Calculated properties

When KAc2OsSe6 (Fm-3m) is calculated with BEEF-vdW (remark: doubtful), the lowest optical phonon at the zone centre (negative if imaginary) is -92.73 cm⁻¹. We ran HSE06 on alpha-MoB2 (biaxially strained by -1.5% in the (11-20) plane) and found that its density of states within about 0.2 eV of the Fermi level is 0.384 states/eV per atom, its mean Fermi velocity is 7.998 10⁵ m/s, its energy relative to the unstrained cell is 8.417 meV/atom and its mean in-plane stress, positive in tension is -10.66 GPa.